First-principles data

Within harmonic transition-state theory on optB88-vdW//rev-vdW-DF2, the bond-breaking step that turns adsorbed TiNBr3 into adsorbed TiNBr2 plus bromine adatom on N/Ti-terminated TiN(100) (remark: the same calculation in rev-vdW-DF2 missed its lab check on barriers) is found to have a 200 °C forward rate constant, log10(k/s⁻¹) of 7.7, a 300 °C forward rate constant, log10(k/s⁻¹) of 8.6, a 400 °C forward rate constant, log10(k/s⁻¹) of 9.2 and a log10 of the reverse reaction rate per site in s⁻¹ at unit coverages and 300 °C of 9.4.
the Si–O bond-breaking reaction of the SiO2 model cluster Si(OH)3-OSi(OH)3 with AcOH in water (associative attack at 1 molar etchant, with 3 more water molecules included explicitly) was studied in PBE0-D3(BJ)/SMD//B3LYP-D4 (remark: this method missed its lab check), where its Gibbs free energy of the reactant complex relative to the separated reactants at 25 °C equals -0.5 kJ mol⁻¹, its free energy of the Si–O bond-forming transition state TS1 relative to the isolated reactants at 25 °C equals 59.0 kJ mol⁻¹, its Gibbs energy change from the separated reactants to the first intermediate (adduct) at 25 °C equals 53.0 kJ mol⁻¹, its relative Gibbs energy of TS2 (hydrogen transfer, 25 °C, separated reactants as zero) equals 66.9 kJ mol⁻¹, its relative free energy at 25 °C of the adduct formed as the second intermediate, with the sum of the isolated reactants set to zero equals 67.6 kJ mol⁻¹ and its ΔG(TS3, Si–O cleavage) vs. separated reactants at 25 °C equals 72.6 kJ mol⁻¹.
Zn(C2H5)2(a) → Zn(C2H5)(a) + C2H5(a) on chlorine-precovered rhodium (111) at 6.0 Cl nm⁻² (supercell area of 1.01 nm²) was studied in harmonic transition-state theory on r²SCAN+rVV10//rev-vdW-DF2 (remark: the same calculation in rev-vdW-DF2 missed its lab check on clean surfaces' barriers; the slab's lower magnetic state isn't used; may be too fast, as any rise to the separated fragments isn't counted), where its 200 °C forward rate constant, log10(k/s⁻¹) equals 12.9, its 300 °C forward rate constant, log10(k/s⁻¹) equals 12.9 and its 400 °C forward rate constant, log10(k/s⁻¹) equals 12.9.
Within r²SCAN+rVV10, Si0.5Ge0.5(100)-(2×1) with Cl-capped dimers (one Cl per dimer atom) and adsorbed PH3 (not dissociated, surface concentration 0.82E14 cm-2) (remark: not checked against measurements; one random arrangement of the alloy) is found to have an adsorption energy, negative when adsorption is favourable of -0.15 eV.
Within r²SCAN+rVV10, Hf0.5Zr0.5O2 (Pca2₁) doped with Ti at 6.25% of the cation sublattice ((001) thin film under +1% biaxial strain, one quasirandom Hf15Zr15Ti2O64 supercell) is found to have a density ρ of 7.950 g/cc and an effective infrared-active mode frequency of 288 cm-1.
Within r²SCAN ΔSCF, an In atom (with a share of the trapped electrons; neighbours O at 2.14, 2.16, 2.21 and 2.36 Å; nearest metal In at 2.69 Å; 2.25 Å from the defect) at an O vacancy holding one H (charge -1; as H on metal; the missing O was bonded to 3 In; nearest metals In at 2.1 Å, In at 2.2 Å, In at 2.3 Å, In at 2.6 Å and In at 3.6 Å) in amorphous phase of In-Ga-Zn-O with 10:1:1 cation stoichiometry (remark: not checked against measurements; a learned potential made the glass; it may ionize in a larger cell; metals trap two of the electrons, and in HSE06 such forms are almost never as stable as charge +1; without the cell's charged background, about 0.2 eV higher per unit of positive charge) is found to have a ΔBE(In 3d) relative to the In mean in the defect-free film of -0.38 eV.
Within PBEsol, the band of the bend of OH bonded to Si (the higher in wavenumber of 2 such; one mode per cell) at the reacting site before the step O-SiHCl2* + H2O → O-SiHCl(OH)* + HCl (earlier: SiHCl3 binds at O-H and loses Cl as HCl) on amorphous SiO2 with a surface OH density of 4.1 nm⁻² (1.5 nm² surface cell) (remark: not checked against measurements; one small patch, and a learned potential made the glass) is found to have a per-cell infrared absorption intensity for light polarized normal to the surface of 25 km/mol.
Within ωB97M-V without VV10//ωB97X-D3(BJ), gaseous Mo(OAc)3 (name: tris(acetato)molybdenum) is found to have an electric dipole moment of 0.18 D.
oxygen vacancy in amorphous In–Ga–Zn–O (In:Ga:Zn = 1:2:1) (structure 2, 171 atoms per cell) was studied in HISS + transition-state theory with r²SCAN prefactors (remark: a learned potential made the glass; not checked against measurements; corrected for the glass's own relaxation), where its log10 of the defect diffusion coefficient in cm²/s at 100 °C, with the Fermi level at the CBM and trapping at charge 0 equals -22.1, its log10 of the defect diffusion coefficient in cm²/s at 200 °C, with the Fermi level at the CBM and trapping at charge 0 equals -17.8, its log10 of the defect diffusion coefficient in cm²/s at 300 °C, with the Fermi level at the CBM and trapping at charge 0 equals -15.0 and its log10 of the defect diffusion coefficient in cm²/s at 400 °C, with the Fermi level at the CBM and trapping at charge 0 equals -13.1.
Li2PdAl (space group F-43m) (grain-boundary-free, perfectly rough surfaces (p = 0), orientationally averaged) was studied in PBEsol + a Boltzmann size-effect model (remark: not checked against measurements; its bulk resistivity comes from a calculation that missed its lab check), where its 295 K resistivity of a square nanowire, 5 nm × 5 nm cross-section equals 22.9 micro-ohm cm, its 295 K resistivity of a square nanowire, 10 nm × 10 nm cross-section equals 15.0 micro-ohm cm, its 295 K resistivity of a square nanowire, 20 nm × 20 nm cross-section equals 11.0 micro-ohm cm and its 295 K resistivity of a square nanowire, 50 nm × 50 nm cross-section equals 8.60 micro-ohm cm.
diffusion of the interstitial O along the coincidence interface of Al3Sc(111) with O-terminated α-quartz SiO2(0001) (matched at 3:4 surface cells, rotated by 30°, SiO2 strained by 1.7% and 1.7%) was studied in PBEsol (remark: the same calculation in r2SCAN missed its lab check; an idealized interface; a lower structure may exist), where its Em along [10-1] equals 1.42 eV, its Em along [-12-1] equals 1.42 eV, its migration barrier along the easiest direction, referenced to bulk equals 0.99 eV and its migration barrier in the easiest direction minus the bulk's, plus the segregation energy equals -0.93 eV.
The reaction O-H* + HfCl4 → O-HfCl3* + HCl on 4H-SiC(0001), with one OH on each top Si atom (0.98 nm² cell) was studied in r²SCAN+rVV10 (remark: an unconfirmed saddle; on the hexagonally stacked one of this polytype's two terraces), where its H–Cl separation at the saddle point for the bond that forms equals 1.67 Å, its Hf–O separation at the saddle point for the bond that forms equals 2.15 Å, its dTS(O–H) of the bond cleaved in the reaction equals 1.11 Å, its dTS(Hf–Cl) of the bond cleaved in the reaction equals 3.17 Å and its lower bound on the saddle-point imaginary frequency equals 54 cm-1.
Within ωB97M-V//ωB97X-D3(BJ), the gas-phase dissociative electron attachment e⁻ + AsCl2(SH) → AsCl(SH) + Cl⁻ (remark: not checked against measurements) is found to have a thermochemical threshold Eth(0 K) of -0.45 eV.
HfCp2Me2 adsorbed on Si(100)-(2×1), with one Cl on each dimer atom (coverage 0.85 per nm², reacted: split into HfC11H13Cl (with Cl from the surface, unbound) and CH3 (on Si), 1 Hf-C bond opened) was studied in RPBE-D3//r²SCAN+rVV10 (remark: not checked against measurements; other products may be lower), where its reactive adsorption energy from the gas (negative if exothermic) equals -1.79 eV.
Within B2GP-PLYP-D3(BJ)//ωB97X-D3(BJ), the gas-phase dissociative ionization e⁻ + SiHMe(OEt)2 → SiMe(OEt)2 + H⁺ + 2 e⁻ (remark: not checked against measurements) is found to have a thermochemical threshold Eth(0 K) of 17.55 eV.
B diffusing interstitially in ordered Hf0.5Zr0.5O2 (space group Pc) (an ordered alloy, path: the lowest for long-range travel along one line, charge -1) was studied in r2SCAN (remark: a rival form or path lies close; not checked against measurements), where its migration barrier at a hydrostatic volumetric strain of -1.5% equals 1.548 eV, its migration barrier at a hydrostatic volumetric strain of +1.5% equals 1.442 eV, its migration energy at -2% biaxial strain in the (001) plane equals 1.452 eV, its migration energy at +2% biaxial strain in the (001) plane equals 1.555 eV, its hopping barrier at ε = -1% under uniaxial stress σ ∥ [100] equals 1.442 eV and its hopping barrier at ε = +1% under uniaxial stress σ ∥ [100] equals 1.550 eV.